Computed values

crystal; space group; system; method; remark; result
Zr₁₂In₃Ga; P4/mmm; neutral In-on-Zr antisite defect (site 2 of 5), vs. pure elements, 32 atoms/cell; MACE-MPA-0 (machine-learned potential); -; formation energy -0.16 eV
infinite-layer SrCuO₂; P4/mmm; Bi-for-Cu substitution, on 1 of 8 sublattice sites; HSE; -; density of states within about 0.4 eV of the Fermi energy 0.136 states/eV per atom
CsAlCl₄ (cesium tetrachloroaluminate); Pnma; neutral missing Cl atom (site 1 of 3), 24-atom simulation cell; DD-RSH-CAM; doubtful; calculated widest band gap in the vicinity of the Fermi level 4.552 eV
Y₃InN; Pm3̄m; -; GGA-PBEsol; -; density of states within about 0.4 eV of the Fermi energy 0.390 states/eV per atom
Zr₃TiIn₃Se₈; R3̄m; neutral Ne interstitial defect, 30-atom simulation cell; r²SCAN; -; density of states within about 0.4 eV of the Fermi energy 0.565 states/eV per atom
NiIn₂; Fddd; -; PET-OMat-S (machine-learned potential); without LO-TO splitting; top zone-centre optical mode 200 cm^-1
SrCa₄Ag₂; P2₁/m; (001) surface plane, film 8.2 angstroms in thickness; LDA; -; vacuum work function 2.75 eV
LaMnSbO₆; P312; (112̄0) surface plane, film 10.2 angstroms in thickness; HSE; -; calculated E_g 3.16 eV
Cd₃Hg₂Se₅; Cm; neutral interstitial Se, 30-atom simulation cell; HSE; -; displacement d_max of the most displaced host atom 1.125 Å
Ti₃VC₂N₂; P4/mmm; W-for-vanadium substitution, on 1 of 4 sublattice sites; GGA-PBEsol; -; density of states within about 0.4 eV of the Fermi energy 0.413 states/eV per atom
InGaAl₂P₄; Pmm2; Ru-for-Ga substitution, on 1 of 4 sublattice sites; SCAN0; doubtful; "calculated widest band gap in the vicinity of the Fermi level 1.555 eV; calculated highest occupied to lowest unoccupied eigenvalue gap 1.555 eV"
HfAlC₂; P4/mmm; (110) surface plane, film 11.3 angstroms in thickness; HISS; -; calculated E_g 0.00 eV
PtAu; P4/nmm; (110) surface plane, film 7.9 angstroms in thickness; HSE; doubtful: it includes the strain energy of another functional's geometry; surface energy γ 1.43 J m-2
CrRh2; Cmcm; (010) surface, 13.7 Å film; r2SCAN+rVV10; doubtful: it includes the strain energy of another functional's geometry; surface energy γ 3.36 J m-2
Ag₂HgSnS₂Se₂; C2; Te-for-Se substitution, on 1 of 8 sublattice sites; PBE0; -; "calculated widest band gap in the vicinity of the Fermi level 1.238 eV; calculated highest occupied to lowest unoccupied eigenvalue gap 1.238 eV"
Sr₅Pd₂Ag; Fmmm; neutral interstitial Sr, vs. pure elements, 32 atoms/cell; GGA-PBEsol; doubtful: it relaxed to a cell whose proportions differ from the given one's by over 8%; formation energy 2.44 eV